Sn-doped monoclinic HfO₂ (P21/c) with 6.25% of cation sites substituted, zero external stress, random alloy modelled by one Hf₃₀Sn₂O₆₄ SQS / r2SCAN+rVV10 / crystal density: 10.015 g cm⁻³ / effective polar phonon frequency: 345 cm⁻¹